1. AgAlO2 (silver aluminium oxide) (space group P6_3/mmc): DSH computed Eg^dir 4.608 eV
2. MgZnPb2Br8 (space group C2/m), -3% uniaxial strain along [010]: HSE06+D3(BJ) computed Eg^dir 3.707 eV, E_strained − E_unstrained 3.441 meV atom⁻¹, uniaxial stress σ (positive in tension) -1.287 GPa
3. SnBr2 (tin dibromide) (space group C2/m), +1.5% uniaxial strain along [100], other dimensions held: DD-PBE0+SOC computed Eg^dir 2.941 eV [observed: unstrained SnBr2 (Pnma): band gap 3.4 eV]
4. OsRuP4 (space group P2/m): r²SCAN computed Eg^dir 1.212 eV